First-principles data

compound, space group, system, functional, remark, result
Ca4Se3, R-3m, "(11-20) surface, 10.3 Å film", DFT-r2SCAN, -, electron work function 2.50 eV
ordered Mo0.5W0.5IrRh3Ni3, "I-42m, tetragonal", -, DFT-HSE06, doubtful: the cell isn't fully relaxed, magnetic moment per atom 0.60 μB per atom
Ta5VCo10, "Immm, orthorhombic", -, DFT-HSE06, -, calculated E_gap 0.00 eV
InSiTe3, "P-31m, trigonal", "substitutional Li on the In site, 1 of 6 replaced", r²SCAN+D3(BJ), -, cell length a 7.037 angstrom; lattice parameter c 7.149 angstrom; mean distance between the dopant and its 6 nearest neighbours 3.005 angstrom; change in average atomic volume -2.235 %
Mg5Rh6Bi, -, "(010)-oriented slab, ~13 Å slab cut parallel to {110} of the cubic parent structure, with Cd occupying the outermost Mg sites", HSEsol, doubtful, N(E) within ~0.2 eV of E_F 0.318 states/eV per atom
BaIrRhO6, "P312, trigonal", "neutral interstitial F, 27-atom simulation cell", PBEsol+DMFT, -, maximum PM-phase persistent d-shell moment 0.079 μB; largest unscreened (instantaneous) d-shell local moment 1.320 μB
CaMn2NAs, Cmcm, "neutral As-on-N antisite, 30-atom cell", B3LYP, -, calculated max. energy gap near E_F 1.728 eV; calculated HOMO-LUMO energy gap ΔE_HL 1.728 eV; total spin magnetic moment of the cell 0.000 μB; max. atomic spin moment m_s 3.687 μB
Cd5HgS3Se3, "Cm, monoclinic", -, Stillinger-Weber (force field), -, Debye temperature (elastic) 267.2 K